Computed values

1. AlB₂N₂As in Cm: revPBE+D3(BJ) average volume per atom 15.0 Å^3/atom
2. SnWS₄ in P6̄m2: LDA (remark: doubtful: it includes the strain energy of another functional's geometry) formation energy per atom -0.49 eV per atom